When random substitution of tantalum by nickel in Ta (#229) (concentration of 12.0 per 100 host sites) is calculated with PBEsol, the typical nearest-neighbour Ni–Ni separation is 3.15 angstrom, the typical nearest-neighbor distance from Ni to Ta is 2.68 angstrom and the typical nearest-neighbour Ta–Ta separation is 2.76 angstrom.